Computed values

When MgGe$_{3}$Zn$_{2}$O$_{6}$ (P3m1) is calculated with r2SCAN+rVV10, the formation energy is -1.3 eV/atom. We ran PBE+U on AgFe3F10 (Cc) and found that its largest spin moment on one atom is 4.370 μB.